NiCuGe2 in Pnnm | RPBE | density of states within about 0.2 eV of the Fermi energy 0.420 states/eV per atom
trigonal GaAlNAs in P3m1, (0001) plane strained biaxially by -2.4%, remaining dimensions unchanged | DFT-LDA | density of states within about 0.2 eV of the Fermi energy 0.155 states/eV per atom
Al2TeI2, sheet | PW91 | density of states within about 0.2 eV of the Fermi energy 0.321 states/eV per atom
NbSSe, 2D sheet | DFT-LDA | density of states within about 0.2 eV of the Fermi energy 0.915 states/eV per atom